Computed values

* Fe3Pt2 (I4/mmm): r²SCAN formation energy per atom -0.26 eV atom⁻¹
* ferroelectric RDP (rubidium dihydrogen phosphate): HSE computed Eg^dir 7.16 eV
* SnSbSe(100) slab (C2/m): r²SCAN+rVV10 ionization energy 4.93 eV
* Tl2MnSnTe4 (I-42m): r²SCAN+rVV10 K0 27 GPa
* Mg3ZnO4 (Pm-3m), (110) surface: r²SCAN surface energy 1.61 J m⁻²
* HfNi4As2 (P4_2/mnm): r²SCAN net spin moment 0.00 Bohr magnetons per atom
* CrO(PO4) (Pnma): r²SCAN+U+rVV10 crystallographic density Dx 3.35 g cm⁻³, energy relative to competing phases 48 meV/atom
* ZnMoN2 (P6_3mc): r²SCAN average volume per atom 10.4 Å3/atom
* Nb5Ge3 (I4/mcm), (001) surface: r²SCAN surface energy 1.96 J m⁻²
* Cd2OTe (I-42d): r²SCAN+rVV10 net spin moment 0.00 Bohr magnetons per atom
* palladium metaarsenate (PdAs2O6) (P-31m): HSE B (HSE06) 166 GPa, G_HSE06 87.4 GPa, E (HSE06) 223 GPa
* BiRu2O6 (P-31m): r²SCAN crystallographic density Dx 7.31 g cm⁻³, energy relative to competing phases 28 meV/atom, atomization energy per atom 4.71 eV atom⁻¹